First-principles data

At the DFT-PBEsol level, tetragonal diplatinum silicide (I4/mmm) shows an in-plane ρ_0 × λ (⊥ c) of 16.96 10⁻¹⁶ Ω m² and a bulk resistivity × MFP, c direction of 6.205 10⁻¹⁶ Ω m².

According to DFT-PBEsol, AlB2-type ScB2 (P6/mmm) has an in-plane ρ_0 × λ (⊥ c) of 9.112 10⁻¹⁶ Ω m² and a bulk resistivity × MFP, c direction of 10.88 10⁻¹⁶ Ω m².

At the DFT-r2SCAN level, TiAgAl (I4mm) (on the lattice of TiCuAl) shows an in-plane ρ_0 × λ (⊥ c) of 12.45 10⁻¹⁶ Ω m² and a bulk resistivity × MFP, c direction of 11.56 10⁻¹⁶ Ω m².

According to DFT-PBEsol, NbVB (P3m1) (on the lattice of NbVC) has an in-plane ρ_0 × λ (⊥ c) of 7.506 10⁻¹⁶ Ω m² and a bulk resistivity × MFP, c direction of 14.65 10⁻¹⁶ Ω m².

At the DFT-PBEsol level, face-centered cubic iridium (+3% biaxial strain in the (001) plane) shows an in-plane ρ_0 × λ (⊥ c) of 3.601 10⁻¹⁶ Ω m², a bulk resistivity × MFP, c direction of 4.094 10⁻¹⁶ Ω m², a strain energy of 50.94 meV/atom and a mean in-plane normal stress in the tension-positive convention of 18.07 GPa.

According to DFT-PBEsol, delta-niobium dihydride (+2.4% uniaxial strain along [001]) has an in-plane ρ_0 × λ (⊥ c) of 8.576 10⁻¹⁶ Ω m², a bulk resistivity × MFP, c direction of 7.344 10⁻¹⁶ Ω m², a strain energy of 2.544 meV/atom and a uniaxial stress (+ tensile, − compressive) of 4.507 GPa.

At the DFT-PBEsol level, AlB2-type vanadium diboride (P6/mmm) shows an in-plane ρ_0 × λ (⊥ c) of 7.566 10⁻¹⁶ Ω m² and a bulk resistivity × MFP, c direction of 6.269 10⁻¹⁶ Ω m².

According to DFT-r2SCAN, fluorite-type PtSn2 (Fm-3m) (-1.5% uniaxial strain along [111]) has an in-plane ρ_0 × λ (⊥ c) of 14.39 10⁻¹⁶ Ω m², a bulk resistivity × MFP, c direction of 15.11 10⁻¹⁶ Ω m², a strain energy of 1.372 meV/atom and a uniaxial stress (+ tensile, − compressive) of -1.302 GPa.

At the DFT (LDA) level, face-centered cubic platinum (-3% biaxial strain in the (001) plane) shows an in-plane ρ_0 × λ (⊥ c) of 3.463 10⁻¹⁶ Ω m² and a bulk resistivity × MFP, c direction of 3.564 10⁻¹⁶ Ω m².

At the DFT-r2SCAN level, SrSi2 (P6/mmm) shows an in-plane ρ_0 × λ (⊥ c) of 8.086 10⁻¹⁶ Ω m² and a bulk resistivity × MFP, c direction of 30.28 10⁻¹⁶ Ω m².

At the DFT-PBEsol level, WMoSi (R3m) shows an in-plane ρ_0 × λ (⊥ c) of 5.975 10⁻¹⁶ Ω m² and a bulk resistivity × MFP, c direction of 7.458 10⁻¹⁶ Ω m².

According to optB88-vdW, tetragonal NbIr (P4/mmm) has an in-plane ρ_0 × λ (⊥ c) of 5.673 10⁻¹⁶ Ω m² and a bulk resistivity × MFP, c direction of 6.171 10⁻¹⁶ Ω m².

According to DFT-PBEsol, body-centered cubic tantalum metal (+1% biaxial strain in the (001) plane, other dimensions held) has an in-plane ρ_0 × λ (⊥ c) of 4.261 10⁻¹⁶ Ω m², a bulk resistivity × MFP, c direction of 4.167 10⁻¹⁶ Ω m², a strain energy of 5.074 meV/atom and a mean in-plane normal stress in the tension-positive convention of 4.354 GPa.

At the DFT-PBEsol level, B2 ruthenium aluminide (Pm-3m) (-3% biaxial strain in the (001) plane, other dimensions held) shows an in-plane ρ_0 × λ (⊥ c) of 5.246 10⁻¹⁶ Ω m², a bulk resistivity × MFP, c direction of 5.444 10⁻¹⁶ Ω m², a strain energy of 40.15 meV/atom and a mean in-plane normal stress in the tension-positive convention of -17.55 GPa.

According to DFT-PBEsol, ZrRuPtSi2 (I-4m2) has an in-plane ρ_0 × λ (⊥ c) of 16.16 10⁻¹⁶ Ω m², a bulk resistivity × MFP, c direction of 9.209 10⁻¹⁶ Ω m², an isotropic Poisson ratio (VRH) of 0.293, an isotropic aggregate V_P of 5.971 km/s, a v_t (polycrystal) of 3.228 km/s and an elastic Debye temperature θ_D of 431.5 K.

At the DFT-r2SCAN level, tetragonal Ta2CuAl (P4/mmm) shows an in-plane ρ_0 × λ (⊥ c) of 8.431 10⁻¹⁶ Ω m², an isotropic Poisson ratio (VRH) of 0.318, an isotropic aggregate V_P of 4.808 km/s, a v_t (polycrystal) of 2.486 km/s and an elastic Debye temperature θ_D of 331.2 K.